DFT results

Ba$_{2}$LaN$_{2}$ (space group R$\bar{3}$m, No. 166) by r2SCAN+rVV10 => ρ 5.40 g/cm³, E$_{hull}$ (compound itself excluded from the hull) 19 meV per atom, cohesion energy 4.66 eV per atom, total density of states (TDOS) at E$_{F}$ 0.43 per eV per atom
ThCu2In (space group Fm-3m) by r2SCAN => ρ 10.02 g/cm³, E$_{hull}$ (compound itself excluded from the hull) 52 meV per atom, cohesion energy 4.30 eV per atom, total density of states (TDOS) at E$_{F}$ 0.44 per eV per atom
HfTi7N8 (space group Fm-3m) by r2SCAN => ρ 6.64 g/cm³, E$_{hull}$ (compound itself excluded from the hull) 19 meV per atom, cohesion energy 6.76 eV per atom, total density of states (TDOS) at E$_{F}$ 0.43 per eV per atom
BaSr$_{2}$AlO$_{4}$F (space group I4/mcm, No. 140) by r2SCAN => ρ 5.26 g/cm³, E$_{hull}$ (compound itself excluded from the hull) -11 meV per atom, cohesion energy 5.75 eV per atom
yttrium tritelluride (YTe$_{3}$) (space group Cmcm, No. 63) by r2SCAN+rVV10 => ρ 6.50 g/cm³, E$_{hull}$ (compound itself excluded from the hull) -26 meV per atom, cohesion energy 4.03 eV per atom, total density of states (TDOS) at E$_{F}$ 0.20 per eV per atom
LiAgMgZn$_{3}$Al$_{2}$O$_{8}$ (space group P2, No. 3) by r2SCAN => ρ 4.63 g/cm³, E$_{hull}$ (compound itself excluded from the hull) 80 meV per atom, cohesion energy 4.71 eV per atom
KCuPtS$_{3}$ (space group P6$_{3}$/mcm, No. 193) by r2SCAN => ρ 5.17 g/cm³, E$_{hull}$ (compound itself excluded from the hull) 6 meV per atom, cohesion energy 3.91 eV per atom
LiBaMgAlSiN$_{4}$ (space group I$\bar{4}$, No. 82) by r2SCAN => ρ 4.28 g/cm³, E$_{hull}$ (compound itself excluded from the hull) 139 meV per atom, cohesion energy 4.75 eV per atom
Sr$_{2}$PbBi$_{2}$Si$_{3}$O$_{12}$ (space group P2$_{1}$/m, No. 11) by r2SCAN => ρ 6.17 g/cm³, cohesion energy 5.51 eV per atom
KY$_{3}$In$_{2}$Se$_{6}$ (space group C2/m, No. 12) by r2SCAN => ρ 4.86 g/cm³, E$_{hull}$ (compound itself excluded from the hull) 22 meV per atom, cohesion energy 4.46 eV per atom
ScWCN (space group P6$_{3}$mc, No. 186) by r2SCAN => ρ 9.94 g/cm³, E$_{hull}$ (compound itself excluded from the hull) 147 meV per atom, cohesion energy 7.13 eV per atom, total density of states (TDOS) at E$_{F}$ 0.00 per eV per atom
Ga$_{7}$TcSi$_{7}$O$_{24}$(PO$_{4}$) (space group P1, No. 1) by r2SCAN => ρ 4.25 g/cm³, E$_{hull}$ (compound itself excluded from the hull) 108 meV per atom, cohesion energy 5.64 eV per atom
Na$_{2}$MgO$_{2}$ (space group Ibam, No. 72) by r2SCAN => ρ 2.56 g/cm³, E$_{hull}$ (compound itself excluded from the hull) 75 meV per atom, cohesion energy 3.84 eV per atom
Rh$_{2}$(TeO$_{3}$)$_{3}$ (space group Pnma, No. 62) by r2SCAN => ρ 6.56 g/cm³, E$_{hull}$ (compound itself excluded from the hull) 32 meV per atom, cohesion energy 4.06 eV per atom
Lu2Sc2O4(OH)2Se (space group R-3m) by vdW-DF-cx => ρ 6.48 g/cm³, E$_{hull}$ (compound itself excluded from the hull) 61 meV per atom
CdIn$_{4}$As$_{4}$Te (space group C2/m, No. 12) by r2SCAN+rVV10 => ρ 5.71 g/cm³, cohesion energy 2.96 eV per atom, total density of states (TDOS) at E$_{F}$ 0.129 per eV per atom
Ti2VN3 (space group Immm) by r2SCAN => ρ 5.59 g/cm³, E$_{hull}$ (compound itself excluded from the hull) 22 meV per atom, cohesion energy 6.46 eV per atom, total density of states (TDOS) at E$_{F}$ 0.48 per eV per atom
ZnScGaTiO$_{6}$ (space group P2$_{1}$/m, No. 11) by r2SCAN => ρ 4.63 g/cm³, cohesion energy 5.75 eV per atom
δ-Sb$_{2}$Te by r2SCAN+rVV10 => ρ 6.46 g/cm³, cohesion energy 2.77 eV per atom, total density of states (TDOS) at E$_{F}$ 0.05 per eV per atom
Cu$_{4}$GeO$_{6}$ (space group C2, No. 5) by r2SCAN+U+rVV10 => ρ 5.15 g/cm³, E$_{hull}$ (compound itself excluded from the hull) 82 meV per atom
wurtzite CuI (space group P63mc) by r2SCAN+rVV10 => ρ 5.91 g/cm³, cohesion energy 2.96 eV per atom; vs experiment: CuI (F-43m): cohesive energy 124.6 kcal/mol (298 K); CuI (marshite, F-43m): density 5.63 g/cm³
Al$_{4}$B$_{6}$O$_{15}$ (space group P2$_{1}$, No. 4) by r2SCAN+rVV10 => ρ 3.04 g/cm³, E$_{hull}$ (compound itself excluded from the hull) 98 meV per atom, cohesion energy 6.63 eV per atom
Mg$_{11}$V$_{10}$O$_{21}$ (space group P$\bar{3}$m1, No. 164) by r2SCAN => ρ 4.60 g/cm³, E$_{hull}$ (compound itself excluded from the hull) 22 meV per atom, cohesion energy 5.59 eV per atom
Y$_{5}$Ir$_{2}$O$_{12}$ (space group C2/m, No. 12) by r2SCAN => ρ 6.74 g/cm³, E$_{hull}$ (compound itself excluded from the hull) 9 meV per atom, cohesion energy 6.50 eV per atom